First-principles data

Crystal  Space group  System  Method  Remark  Result
hexagonal La2O3  P-3m1  interstitial Ar, in the lowest form on its migration path  hybrid DFT (HSE06)  a rival form or path lies close; not checked against measurements  lowest principal elastic dipole moment at charge 0 (positive sign: defect expands the lattice) 6.7 eV; intermediate principal elastic dipole component, charge 0 (sign convention: positive = expansive) 15.9 eV; elastic dipole tensor, max. principal value (q = 0, > 0 for expansion) 15.9 eV
MoI(ads) → Mo(ads) + I(ads) on Si-covered Mo(110) (14.3 Si atoms/nm²)  -  surface cell area 1.12 nm²  rev-vdW-DF2  the surface itself rearranges; the layer rearranges into a higher form than its reference, and a lower one may exist  TS Mo···I distance (bond cleavage) 3.65 angstrom; transition-state imaginary-mode wavenumber with immobile slab atoms, sign dropped 20 cm^-1; transition-state net Bader charge of the adsorbate -0.15 e; ΔZPE‡ (forward) -0.01 eV
TiCpCl2 adsorbed on Al-terminated γ-TiAl(110)  -  -  r2SCAN+rVV10//rev-vdW-DF2  the same calculation in rev-vdW-DF2 missed its lab check; the energy of spin polarization is rev-vdW-DF2's; the slab's lower magnetic state isn't used  E_f (vs. Ti(s), CH₄(g), HCl(g), H₂(g)) 1.11 eV
NH_ads + O_ads → OH_ads + N_ads on silicon-terminated PtSi(011) (indexed with b < a < c)  -  -  harmonic transition-state theory on optB88-vdW//rev-vdW-DF2  the same calculation in rev-vdW-DF2 missed its lab check on barriers; the surface itself rearranges; the barrier may be too low, as DFT didn't follow the whole path  log10 of the forward rate constant in s⁻¹ at 200 °C, per site at unit coverages 0.4; log10 of the forward rate constant in s⁻¹ at 300 °C, per site at unit coverages 2.6; log10 of the forward rate constant in s⁻¹ at 400 °C, per site at unit coverages 4.2; base-10 logarithm of the per-site reverse rate constant in s⁻¹ at 300 °C and unit coverages 4.3
aqueous-phase Si–Br bond cleavage by H2O in a SiH₂(SiH₃)–Br cluster representing silicon after halogen etching  -  neat H₂O, associative path, 3 added explicit H₂O  ωB97M-V/C-PCM//B3LYP-D4  this method missed its lab check; rough, as its top isn't a saddle  activation free energy at 25 °C (largest rise from the reactants or any earlier minimum) 28.2 kJ mol⁻¹; per-bond log10 TST rate (rate in s⁻¹) in water alone at T = 25 °C 7.9
fragmentation of surface-bound SiIN(C(CH₃)(NCH₃))(CH₃) into SiI and N,N'-dimethylacetamidinate (Me-amd) adsorbates on IrSi(011) with silicon termination (lattice constants b < a < c)  -  Me-amd: N,N'-dimethylacetamidinate  RPBE//rev-vdW-DF2  -  transition-state energy relative to the adsorbed reactant 0.90 eV
adsorbed AlH₂I on Al-terminated Al₃Ta(110)  -  -  rev-vdW-DF2  -  shortest bond between an Al atom of the adsorbate and an Al atom of the surface 2.62 angstrom; minimum bond length from adsorbed-species aluminum to surface tantalum 2.70 angstrom; minimum bond length from adsorbed-species hydrogen to surface aluminum 1.78 angstrom; maximum Al-H bond length within the adsorbate 1.77 angstrom; Al-I bond length of the adsorbed species 2.57 angstrom
gas-phase reaction GeMe3(NHiPr) → GeHMe3 + HN=CMe2  -  -  CCSD(T)//PBE0-D3(BJ)  not checked against measurements  ΔH_rxn at 298 K 89.2 kJ mol⁻¹
monoclinic HfO₂, space group P21/c, anion-doped with nitrogen (3.12% of anion sites) and containing 1.56% compensating oxygen vacancies  -  epitaxially constrained to the polar phase's 0% biaxially strained (111) plane, in its own most stable orientation, Hf₃₂O₆₁N₂ cell  r2SCAN+rVV10  the monoclinic phase is strongly distorted  ECN of Hf 6.2; average bond length of Hf 2.116 angstrom; ECN of N 3.7; average bond length of N 2.132 angstrom; ECN of O 3.2; average bond length of O 2.118 angstrom
Si at the coincidence interface of Ru(0001) with bcc Ta(110)  -  one solute atom per 0.76 nm², matched at 6:5 surface cells, rotated by 19.5°, Ta strained by 0.2% and -1.8%  DFT-PBEsol  not checked against measurements; an idealized interface, with no sites tried inside the Ta  solute segregation energy to the lowest-energy site from a substitutional site in bulk Ru (negative if bound) -0.47 eV
gas-phase reaction SeCl(NMe2) → SeCl + NMe2  -  -  PBE0-D3(BJ)  not checked against measurements  bond strength as the dissociation enthalpy at T = 298 K 224.7 kJ mol⁻¹; reaction entropy at a temperature of 298 K and a pressure of 1 bar 169 J/(mol K)
gas-phase dissociative electron attachment e⁻ + SiCpMe → SiMe⁻ + Cp  -  -  ωB97M-V//ωB97X-D3(BJ)  not checked against measurements  thermochemical threshold E_th(0 K) 2.36 eV
amorphous InGaZnO4 of low density (4.75 g/cm³)  -  O atom (bonded to 1 In and 3 Zn; 2.96 Å from the defect) at interstitial H (charge -1; as H on metal; nearest metals Zn at 1.7 Å, In at 1.8 Å, Zn at 2.9 Å, In at 3.2 Å and Ga at 3.3 Å)  DFT (r2SCAN)  not checked against measurements; a learned potential made the glass; usually not the lowest form at this charge; without the cell's charged background, about 0.2 eV higher per unit of positive charge; with the core hole its sign may differ  initial-state chemical shift of the O 1s binding energy from its mean in the defect-free film -0.15 eV; O 1s binding energy shift without final-state effects, relative to the same atom in the absence of the defect 0.15 eV
Ni at the Σ3 (112)[1-10] symmetric tilt grain boundary in fcc Cu  -  substituting for Cu, 6.39 solute atoms per nm²  PBEsol + Landauer transport  the same calculation in r2SCAN missed its lab check on pure metals' clean boundaries; the solute hardly binds there; the solute's site lies off the boundary plane; may not be converged  RA_doped − RA_clean 0.086 fΩ m²; AR 0.190 fΩ m²; ⟨R⟩, average electron reflection probability 17.6 %; Landauer conductance per unit cross-sectional area 0.9297 ×10¹⁵ S/m²
W(110) (clean surface)  -  reaction Hf(OiPr)4 → Hf(OiPr)3* + OiPr* (Hf(OiPr)4 = tetraisopropoxohafnium) at a full inhibitor layer of acetylacetone (enol) (bound by Hacac → C5H7O2* + ½ H2; 2.7 per nm²), surface cell area 1.48 nm², p = 10 Pa  transition-state theory on r2SCAN+rVV10  not checked against measurements; an unconfirmed saddle; with estimated vibrations  log10 of the frequency factor for reaction of the adsorbed molecule in s⁻¹ at 250 °C 10.3; log10 of the rate constant from the adsorbed state in s⁻¹ at 250 °C -16.3
epsilon-Cu3Sn  Pmmn  with the a axis shorter than b  RPBE + Boltzmann transport  the same calculation in r2SCAN missed its lab check  electron mean free path in the a direction at 295 K, as the ρλ product over the electron-phonon resistivity 15.3 nm; λ_b at 295 K, electron mean free path from (ρλ)_b/ρ_ph,b 13.6 nm; phonon-limited electron mean free path at 295 K along the c axis, calculated as ρλ divided by the phonon-limited resistivity 13.4 nm; a-axis electron mean free path at 295 K (current-weighted average) 16.0 nm; current-weighted electron mean free path along the b axis at 295 K 14.1 nm; current-weighted average electronic mean free path in the c direction at 295 K 14.1 nm
hydroxylated monoclinic ZrO2(-111), with 4.5 bridging OH per nm²  -  reaction Hacac → acac* + H* (by O-H scission; Hacac = acetylacetone (enol)), 1.33 nm² cell, gas at 10 Pa  transition-state theory on HSE06-D3(BJ)//r2SCAN+rVV10  r2SCAN+rVV10 missed its lab check on sticking probabilities; a lower path may exist  log10 of the rate constant from the adsorbed state in s⁻¹ at 250 °C 12.4
α-cristobalite SiO₂ (101) with silanol number α_OH = 4.9 nm⁻² (single silanols)  -  Cl atom (in C2H5Cl3Ta; bonded to Ta; accepting an H bond from O; one of 3 alike) of the adsorbed product of the step O-TaCl4* + BEt3 → O-TaEtCl3* + BEt2Cl (earlier: TaCl5 binds at O-H and loses Cl as HCl), areal coverage of 0.61 per square nanometer  r2SCAN on r2SCAN+rVV10 geometries  the product may have lower forms  ground-state q_Bader(Cl) -0.58 e; QTAIM charge of Cl in the presence of the core hole, including the hole's charge 0.07 e; number of electrons gained by the adsorbate on core-hole formation from Bader analysis, which overestimates the charge transfer 0.14; CLS_max − CLS_min for Cl 2p3/2 over like atoms (initial state) 0.25 eV
bare NiAl(110)  -  C atom (bonded to 2 C and N) of intact adsorbed aniline, coverage 1.08 per nm²  r2SCAN on r2SCAN+rVV10 geometries  -  ground-state q_Bader(C) 0.22 e; QTAIM charge of C in the presence of the core hole, including the hole's charge -0.90 e; number of electrons gained by the adsorbate on core-hole formation from Bader analysis, which overestimates the charge transfer 0.64
H-covered Si(001)-2×1  -  reaction H* + H* → H2(g) (recombinative desorption) at the two atoms of one dimer (Si-H and C-H), 2.36 nm² cell  ωB97M-V//r2SCAN+rVV10 with a CCSD(T) cluster correction  r2SCAN+rVV10 missed its lab check on barriers  activation barrier 3.28 eV; E_b,rev referenced to the adsorbed products 1.02 eV
CuAu-ordered GaAlAs2  P-4m2  Cl on As's site, an ordered alloy  hybrid DFT (HSE06)  -  d_min(Cl–Al), q = 0 2.31 angstrom; Cl dopant offset from the lattice site at q = 0 1.06 angstrom
HfO₂, tetragonal, S.G. P42/nmc, cation sites 6.25% Gd and 6.25% Ta  -  zero pressure, one Hf₂₈Gd₂Ta₂O₆₄ SQS  DFT (LDA)  the same calculation in r2SCAN+rVV10 missed its lab check; the tetragonal cell is distorted, and is tetragonal only on average; functionals disagree widely  mean static k value at fixed strain 28.8; minimum principal value of the static relative permittivity tensor at fixed strain 24.9; intermediate principal low-frequency dielectric constant at constant strain, ionic plus electronic 28.5; highest principal static relative permittivity at constant strain 32.9
gaseous ZrCl4  -  10 Pa in N₂ carrier gas at 100 Pa  unimolecular rate theory on r2SCAN-D4//PBE0-D3(BJ)  the same calculation in ωB97M-V missed its lab check on main-group rates  log10 of the upper limit to the total single-step unimolecular decomposition rate in s⁻¹ at 100 °C -50.0; log10 of the upper limit to the total single-step unimolecular decomposition rate in s⁻¹ at 200 °C -35.9; log10 of the upper limit to the total single-step unimolecular decomposition rate in s⁻¹ at 300 °C -26.8; log10 of the upper limit to the total single-step unimolecular decomposition rate in s⁻¹ at 400 °C -20.5
aqueous cleavage of the Si-O bond of Si(CH3)3-OSiH3 (a cluster model of a low-k organosilicate) by water (helped by acetic acid)  -  direct mechanism with no adduct intermediate, 3 additional explicit waters, etchant concentration 1 mol/L  PBE0-D3(BJ)/SMD//B3LYP-D4  this method missed its lab check  activation free energy at 25 °C (largest rise from the reactants or any earlier minimum) 104.4 kJ mol⁻¹; decadic logarithm of the Eyring–Polanyi rate per bond in s⁻¹ at 25 °C with etchant at 1 mol dm⁻³ -5.5
monoclinic (P21/c) ZrO2 with Lu on 12.5% of the cation sites and Nb on 12.5% of the cation sites  -  stress-free, one quasi-random Zr24Lu4Nb4O64 cell  HSE06 on r2SCAN+rVV10 geometries  not checked against measurements  highest occupied level relative to that of the polar Pca2_1 phase, aligned at the anions -0.02 eV; ΔE_CBM vs polar Pca21 phase (anion alignment) -0.22 eV
gas-phase EI fragmentation BaCl₂ + e⁻ → [BaCl]⁺ + Cl + 2e⁻  -  -  B2GP-PLYP-D3(BJ)//ωB97X-D3(BJ)  not checked against measurements  thermochemical threshold E_th(0 K) 9.86 eV
SiH₃N(C(CH₃)(NCH(CH₃)₂))(CH(CH₃)₂)* → SiH₂N(C(CH₃)(NCH(CH₃)₂))(CH(CH₃)₂)* + H* on the Ni-terminated δ-Ni₂Si(100) surface (axes b < a < c)  -  -  RPBE//rev-vdW-DF2  it probably has a faster way to split; the top lies below the separated reactants or products  transition-state energy relative to the adsorbed reactant -0.10 eV; E_TS − E(gas-phase reactant) -0.79 eV
the reaction SiH* → H* + Si* on Si-terminated NbSi2(10-12)  -  -  rev-vdW-DF2  -  TS Si···H distance (bond cleavage) 1.95 angstrom; transition-state imaginary-mode wavenumber with immobile slab atoms, sign dropped 450 cm^-1; transition-state net Bader charge of the adsorbate -0.40 e; ΔZPE‡ (forward) -0.08 eV
aqueous SiH(SiH₃)₂-H + OH⁻ reaction (Si-H cleavage, Si cluster model)  -  3 extra explicit H2O, [etchant] = 1 M, associative alternative to the lowest pathway found  r2SCAN-D4/SMD//B3LYP-D4  this method missed its lab check  activation free energy at 25 °C (largest rise from the reactants or any earlier minimum) 56.3 kJ mol⁻¹
titanium carbide (TiC)  Fm3̄m  Ti-site Co (Co_Ti), chemical potentials bounded by the elemental phases or spontaneous vacancy formation, competing compounds not considered  optB86b-vdW on r2SCAN geometries  not checked against measurements  E_sol(Co), Ti-rich, μ_Co = E_bulk(Co) 3.10 eV; E_sol(Co), C-rich, μ_Co = E_bulk(Co) 2.24 eV
gas-phase dissociation IrCp(CO)(SMe2) → IrCp(SMe2) + CO  -  -  ωB97M-V//ωB97X-D3(BJ)  not checked against measurements; a ground state's spin is unsure  BDE at 0 K 2.86 eV
adsorbate-free (1̄11) face of monoclinic-phase HfO₂  -  band of the symmetric N-C stretch of CH3 bonded to N (mixed with the rock of CH3 bonded to N; one mode per cell) at the reacting site after the step SiMe3(NMe2) → SiMe3* + NMe2*, cell area 1.3 nm²  r2SCAN+rVV10  the product may have lower forms  mean length of the bonds involved in the stretch 1.477 angstrom; longitudinal Cartesian force constant between the bonded atoms 16.5 eV/Å²; weight of the assigned motion in the band 57 %